Computed values

- Hf3Zr2TiN6 (space group P-3m1): HSE06 density of states within about 0.4 eV of the Fermi level 0.270 states/eV per atom
- Pb2Sn3HgTe6 (space group P-1), neutral Sn-on-Te antisite (next to 2 Hg, 1 Pb and 3 Sn), 36-atom cell, from the pure elements: MS-PBEl (remark: doubtful: it includes the strain energy of another functional's geometry) formation energy 0.68 eV
- Cd5Se3Te2 (space group Imm2): TPSS electron effective mass 0.07 m_e
- RaCd2P2 (space group I4/mmm): PBEsol elastic constant C44 16.45 GPa, Poisson's ratio (Hill average) 0.289, longitudinal speed of sound in a polycrystal 3.531 km/s, transverse speed of sound in a polycrystal 1.925 km/s, elastic Debye temperature 219.7 K
- Mg2Hg4S2TeSe3 (space group P1, no. 1): PBEsol formation energy -0.52 eV/atom
- Hf2PtS4Se2 (space group P3m1, no. 156), neutral Se on the S site (Se(S)) (site 1 of 4), 36-atom supercell, referenced to the pure elements: PET-OMat-S+D3(BJ) (machine-learned potential) formation energy 0.56 eV
- TaW6, (10-10) film, about 10 Å thick ({541} on the underlying cubic axes), with Nb for the outermost W: PBEsol mean distance to the nearest neighbour 2.667 Å, height between the outermost atoms 9.526 Å, distance from a replaced site to the nearest atom of the rest of the film 2.586 Å
- Rh4Co (space group I4/m): PBEsol elastic constant C13 199.2 GPa, elastic constant C33 409.7 GPa, elastic constant C44 194.8 GPa, largest spin moment on one atom 1.573 μB, Poisson's ratio (Hill average) 0.261, longitudinal speed of sound in a polycrystal 6.292 km/s
- Zr2TaMoC4 (space group P1, no. 1), neutral Mo on the Zr site (Mo(Zr)) (site 1 of 2), simulation box of 32 atoms: HSE06 density of states within about 0.4 eV of the Fermi level 0.251 states/eV per atom
- PdSnSe4 (space group C2/m, no. 12), atomically thin sheet, 1-layer: rVV10 ionization potential 5.74 eV
- ScHf3Ir12 (space group P4/mmm), neutral Ir vacancy (site 3 of 5), 32-atom cell: PBEsol density of states within about 0.4 eV of the Fermi level 0.845 states/eV per atom
- Li9NS3 (space group Pm-3m), neutral N-on-S antisite, 52-atom cell, from the pure elements: SevenNet-l3i5 (machine-learned potential) formation energy 3.92 eV